According to DFT-PBEsol, Co substituting for Ni in PdNi (space group R-3m) (1 in 16) has a unit cell dimension a of 2.652 Å, a length of lattice vector c of 12.52 Å, an average of the 12 shortest interatomic distances from the doping site of 2.610 Å and a relative change in volume per atom of 0.035 %.
At the PBE+D3(BJ) level, a Bi-on-Sn substitution (BiSn) in TaSn2Se6 (space group P-3m1, #164) (1 in 8) shows a unit cell dimension a of 3.723 Å, a length of lattice vector c of 18.22 Å, an average of the 6 shortest interatomic distances from the doping site of 2.813 Å and a relative change in volume per atom of 0.843 %.
At the DFT-PBE level, cubic perovskite barium stannate shows a unit cell dimension a of 4.182 Å, a crystallographic density Dx of 6.904 g/cc, a mean nearest-neighbour distance of 2.264 Å and an average distance d_avg from Ba to the 12 nearest atoms of 2.957 Å. Experiment gives BaSnO3 (Pm-3m) a = 4.117 Å (cubic) and a density of 7.24 g/cm³.
According to DFT-r2SCAN, Ga3AlSb2As2 (space group Pmm2) has a unit cell dimension a of 4.187 Å, a unit-cell parameter b of 8.373 Å and a length of lattice vector c of 11.78 Å.
At the PBE+D3(BJ) level, a Bi-on-Se substitution (BiSe) (site 3 of 5) in Pt3TeSe5 (space group P3m1, #156) (1 in 20) shows a unit cell dimension a of 3.833 Å, a length of lattice vector c of 14.68 Å, an average of the 3 shortest interatomic distances from the doping site of 2.759 Å and a relative change in volume per atom of 1.506 %.
According to DFT-PBE, ordered W0.5Mo0.5N (space group P3m1, #156) (under -2% of biaxial strain in the (0001) plane) has a unit cell dimension a of 2.804 Å and a length of lattice vector c of 11.63 Å.
At the PBE+D3(BJ) level, ordered WS0.5Se1.5 (space group P-6m2, #187) shows a unit cell dimension a of 3.246 Å and a length of lattice vector c of 25.25 Å.
At the DFT-r2SCAN level, Ni3Zn2O8 (space group P63mc) shows a unit cell dimension a of 5.674 Å and a length of lattice vector c of 9.066 Å.
According to PBE+D3(BJ), GaSe (space group P-6m2) (under -0.75% of biaxial strain in the (0001) plane) has a unit cell dimension a of 3.751 Å and a length of lattice vector c of 15.94 Å. As measured, unstrained GaSe (ε, P-6m2) has a = 3.755 Å.
According to DFT-PBEsol, an As-on-Si substitution (AsSi) (next to 2 Nb, 4 Si and 2 Ti) in Ti3NbSi8 (space group Amm2, #38) (6.25% As) has a unit cell dimension a of 7.168 Å, a unit-cell parameter b of 3.532 Å, a length of lattice vector c of 13.52 Å, an average of the 8 shortest interatomic distances from the doping site of 2.625 Å and a relative change in volume per atom of 1.216 %.
According to DFT-PBE, zincblende gallium phosphide (space group F-43m, #216) has a unit cell dimension a of 5.502 Å, a crystallographic density Dx of 4.015 g/cc, a mean nearest-neighbour distance of 2.383 Å and a minimum atomic pair distance r_min of 2.383 Å. When it is measured, a = 5.445 Å (sphalerite) and the density is 4.14 g/cm³.
According to DFT-PBE, RbAlO2 (space group Pna21) has a unit cell dimension a of 5.689 Å, a unit-cell parameter b of 7.957 Å, a length of lattice vector c of 5.704 Å, a crystallographic density Dx of 3.716 g/cc, a mean nearest-neighbour distance of 2.067 Å and a minimum atomic pair distance r_min of 1.773 Å.
According to DFT-PBEsol, Cd substituting for Ga (site 6 of 6) in InGa6As2Sb5 (space group R3m) (5.56% Cd) has a unit cell dimension a of 4.280 Å, a length of lattice vector c of 73.72 Å, an average of the 4 shortest interatomic distances from the doping site of 2.727 Å and a relative change in volume per atom of 0.546 %.
According to DFT-r2SCAN, Ge substituting for P (site 1 of 2) in Al4P2AsSb (space group R3m) (1 in 8) has a unit cell dimension a of 4.015 Å, a length of lattice vector c of 40.03 Å, an average of the 4 shortest interatomic distances from the doping site of 2.417 Å and a relative change in volume per atom of 0.506 %.
According to DFT-PBE, Si substituting for N (site 1 of 2) in In2NAs (space group P3m1) (12.5% Si) has a unit cell dimension a of 3.984 Å, a length of lattice vector c of 13.31 Å, an average of the 4 shortest interatomic distances from the doping site of 2.550 Å and a relative change in volume per atom of 3.234 %.
At the r²SCAN+D3(BJ) level, an Al-on-Hg substitution (AlHg) in cinnabar (mercury sulfide) (space group P3_221, #154) (8.33% Al) shows a unit cell dimension a of 4.125 Å, a length of lattice vector c of 9.582 Å and an average of the 2 shortest interatomic distances from the doping site of 2.248 Å.
At the DFT-r2SCAN level, a Si-on-C substitution (SiC) in Ti2CGe MAX phase (space group P6_3/mmc, #194) (12.5% Si) shows a unit cell dimension a of 3.134 Å, a length of lattice vector c of 12.96 Å, an average of the 6 shortest interatomic distances from the doping site of 2.316 Å and a relative change in volume per atom of 3.381 %.
At the DFT-PBEsol level, SrMn2As2 (space group P-3m1, #164) (remark: not the ground state) shows a unit cell dimension a of 3.946 Å, a length of lattice vector c of 7.269 Å, a crystallographic density Dx of 5.885 g/cc, a mean nearest-neighbour distance of 2.505 Å and a minimum atomic pair distance r_min of 2.363 Å.
According to DFT-PBEsol, ordered ZnSe0.5Te0.5 (space group P3m1, #156) has a unit cell dimension a of 4.135 Å, a length of lattice vector c of 6.795 Å, a crystallographic density Dx of 5.566 g/cc, a mean nearest-neighbour distance of 2.492 Å and a minimum atomic pair distance r_min of 2.442 Å.
At the DFT-PBEsol level, a S-on-As substitution (SAs) in B2AsSb (space group R3m, #160) (1 in 16) shows a unit cell dimension a of 3.545 Å, a length of lattice vector c of 17.36 Å, an average of the 4 shortest interatomic distances from the doping site of 2.088 Å and a relative change in volume per atom of -0.322 %.
At the r²SCAN+D3(BJ) level, a Te-on-Se substitution (TeSe) in ordered MoS1.5Se0.5 (space group P-3m1, #164) (1 in 6) shows a unit cell dimension a of 3.209 Å, a length of lattice vector c of 25.14 Å, an average of the 3 shortest interatomic distances from the doping site of 2.688 Å and a relative change in volume per atom of 1.066 %.
According to DFT-PBE, a Ga-on-Zn substitution (GaZn) (site 4 of 4) in ordered Mg0.2Zn0.8O (space group R3m, #160) (8.33% Ga) has a unit cell dimension a of 3.276 Å, a length of lattice vector c of 39.97 Å, an average of the 4 shortest interatomic distances from the doping site of 1.909 Å and a relative change in volume per atom of 0.753 %.
At the DFT-r2SCAN level, a Ca-on-Y substitution (CaY) in ordered YSc0.5Ga0.5N2 (space group R-3m, #166) (1 in 8) shows a unit cell dimension a of 3.306 Å, a length of lattice vector c of 31.70 Å, an average of the 6 shortest interatomic distances from the doping site of 2.429 Å and a relative change in volume per atom of -0.035 %.
At the DFT-PBE level, Sb substituting for Mo in a sheet of WMoTe4 (1 in 6) shows a unit cell dimension a of 3.555 Å, a unit-cell parameter b of 6.468 Å, a thickness between the outermost atoms of 4.203 Å, an average of the 8 shortest interatomic distances from the doping site of 3.126 Å and an areal strain based on area per atom of 3.966 %.
According to DFT-r2SCAN, Ga4Al2P5N (space group C2) has a unit cell dimension a of 5.303 Å, a unit-cell parameter b of 15.72 Å and a length of lattice vector c of 5.298 Å.
According to DFT-r2SCAN, V substituting for Ge in GeSnO4 (space group Cmmm) (1 in 4) has a unit cell dimension a of 6.446 Å, a unit-cell parameter b of 6.533 Å, a length of lattice vector c of 3.059 Å, an average of the 6 shortest interatomic distances from the doping site of 1.946 Å and a relative change in volume per atom of 0.611 %.
According to DFT-PBEsol, Ti3CN2 (space group I4/mmm, #139) has a unit cell dimension a of 2.991 Å and a length of lattice vector c of 12.74 Å.
According to DFT-PBEsol, P substituting for S (site 2 of 2) in Mg5S4Se (space group I-4m2) (25% P) has a unit cell dimension a of 3.921 Å, a length of lattice vector c of 30.67 Å, an average of the 4 shortest interatomic distances from the doping site of 2.594 Å and a relative change in volume per atom of 1.532 %.
According to DFT-PBE, GaSn (space group P6_3/mmc, #194) has a unit cell dimension a of 4.366 Å, a length of lattice vector c of 6.035 Å, a crystallographic density Dx of 6.280 g/cc, a mean nearest-neighbour distance of 2.938 Å and a minimum atomic pair distance r_min of 2.938 Å.
At the DFT-r2SCAN level, ordered In0.5Ga0.25Al0.25P (space group R3m, #160) shows a unit cell dimension a of 4.017 Å and a length of lattice vector c of 39.47 Å.
According to DFT-PBE, YScN2 (space group P4/mmm) has a unit cell dimension a of 3.348 Å, a length of lattice vector c of 4.720 Å, a crystallographic density Dx of 5.082 g/cc, a mean nearest-neighbour distance of 2.360 Å and a minimum atomic pair distance r_min of 2.360 Å.
At the DFT-PBEsol level, Ti2SO (space group Imm2, #44) shows a unit cell dimension a of 2.984 Å, a unit-cell parameter b of 6.096 Å, a length of lattice vector c of 5.327 Å, a crystallographic density Dx of 4.928 g/cc, a mean nearest-neighbour distance of 2.234 Å and a minimum atomic pair distance r_min of 2.194 Å.